First-principles data

- NaTbSi2O6(01-1) slab (P-1): r²SCAN surface energy γ 1.24 J m⁻²
- V5Si3B (P6_3/mcm): r²SCAN Wulff shape elongation 1.03, particle flatness (Wulff model) 1, largest {hkl} Wulff area fraction 30 %, mean specific surface energy of the Wulff polyhedron 2.698 J m⁻², formation energy of a 5-nanometer particle -0.436 eV per atom, particle sphericity from the Wulff construction 0.97
- Nb2W3Mo4(114) slab (I4/mmm): r²SCAN surface energy γ 3.33 J m⁻²
- GaV3O9(100) slab (C2/c): r²SCAN+U adsorption energy of NH3 at a cation site -1.83 eV
- PrThN2 (P4/mmm): r²SCAN shear modulus μ 95 GPa, modulus of elasticity 239 GPa
- dirubidium carbonate (Rb2CO3) (Pnma): r²SCAN crystallographic density Dx 3.60 g/cm^3, cohesive energy 4.82 eV per atom; vs lab value: Rb2CO3 (P21/c): density = 3.47 g/cm³
- Ge3SeS2 (P3m1): rev-vdW-DF2 cell volume per atom 21.4 A^3/atom
- Zr16PdAs15 (Im-3m): r²SCAN bulk modulus K 126 GPa